First-principles data

| compound | space group | case | functional | result | lab value |
|---|---|---|---|---|---|
| TaW | Cmmm | Mo substituting for W, 6.25% Mo | GGA-PBE | DOS within ~0.4 eV of E$_{F}$ 0.725 states/eV per atom | - |
| Mo2SeSTe2 | - | 2D sheet | GGA-PBEsol | harmonic mean of the directional hole effective masses 1.813 m0 | - |
| TiZrGeSi$_{3}$ | C2, no. 5 | - | GGA-PBE | unit-cell parameter a 5.027 Å; cell length b 8.598 Å; unit-cell edge length c 5.086 Å; D$_{calc}$ 5.139 g/cm³; average nearest-neighbour interatomic distance 2.629 Å; conventional unit cell angle β 119.5 deg | - |
| C1b MnNiSb | - | - | LDA (VWN) | DOS within ~0.4 eV of E$_{F}$ 0.321 states/eV per atom; largest on-site spin moment 3.516 μ_B | ordered moment 3.85 μB (half-Heusler, for Mn, spin moment only, XMCD sum rules) |